Computed values

SSeSn2, 2D sheet; AM05; VBM depth below vacuum: 4.46 eV
S3Sb4SeTe2, 2D sheet, -2.4% in-plane uniaxial strain perpendicular to the shortest lattice vector; DFT (LDA) (remark: doubtful); VBM depth below vacuum: 5.39 eV